Calculated properties

compound  space group  method  effective mass of electrons [m_e]
Zn2OSe  I-42d  hybrid DFT (HSE06)  0.15
YInCO  R-3m  DFT (LDA)  0.27